DFT results

Ni$_{3}$Si (trinickel silicide) [No. 221], V_Ni–O complex, O coordinated by 1 Si and 2 Ni, vacancy formation energy included, O from H$_{2}$O releasing H$_{2}$, removed Ni referenced to elemental Ni by r2SCAN+rVV10 on rescaled r2SCAN geometries (remark: not checked against measurements) → solution energy without ZPE correction 3.60 eV, impurity solution energy after r2SCAN zero-point correction 3.37 eV
single titanium solute atom on a substitutional site 1.8 Å below the (100) surface of rhodium by rev-vdW-DF2 → Δz of Ti from the topmost clean-surface atoms (positive outward) -1.76 Å, off-site relaxation distance of titanium 0.07 Å, distance between Ti and the closest Rh atom 2.58 Å, atoms-in-molecules (AIM) charge of titanium 1.40 e, maximum host-atom displacement 0.02 Å